First-principles data

## an O vacancy near the interface of amorphous SiO2 on amorphous InGaZnO4, 5.6 Å into the amorphous SiO2 from interface 2, at a site bonded to 2 Si
DFT-HSE06 results
remark: one site in one model; a metastable level; this method missed its lab check
+1/0 trap level above the valence band edge of amorphous InGaZnO4: 0.64 eV
E_CBM(a-InGaZnO4) − ε(+1/0): 1.98 eV
+1/0 trap level above the valence band edge of amorphous SiO2: 1.43 eV
E_CBM(a-SiO2) − ε(+1/0): 6.05 eV